According to HSE06, a vacancy of N in β-Si3N4 [P63/m] (on the N site with 3 Si neighbours at a mean 1.73 Å, net spin 0 μB at charge +1 and 1 μB at charge 0) (remark: such energies were too low in their lab check) has an E_em for electron capture at q = +1 (vertical, if radiative) of 1.78 eV, a Franck-Condon photoionization energy for electron release from charge 0 of 3.95 eV, a classical (Franck-Condon) emission energy for radiative hole capture at charge 0 of 1.82 eV and a vertical photoionization energy for hole emission from charge state +1 of 3.99 eV.
According to RPBE//rev-vdW-DF2, the reaction Mo(CH2CHCH2)Cp(CO)2* + O* → MoCp(CO)2* + CH2CH(CH2)O* on Mo(321) (remark: this method puts whole depositions too far uphill) has a reaction energy at infinite separation of the adsorbed species of 0.07 eV.
At the RPBE//r²SCAN+rVV10 level, the reaction H2 → H* + H* (dissociative adsorption) on bare a-InGaZnO4 (1.16 nm² cell) (remark: not checked against measurements; one patch of a glass that a learned potential made) shows an energy of adsorption of the unreacted species (exothermic taken as negative) of 0.01 eV and a reaction energy (from the separated reactants to the product, at the best site found) of -0.75 eV.
At the DD-PBE0 on HSE06 geometries level, Fe incorporated on the Ti sublattice in anatase (titania) (charge +1, spin 3/2, about D2d symmetry, nucleus: Ti with 6 O at 1.91 to 2.01 Å, 3.8 Å from the atom with the most spin, mean of 4 alike) (remark: not checked against measurements; a lower, rearranged state exists) shows a C_Q(⁴⁷Ti) of 16.5 MHz.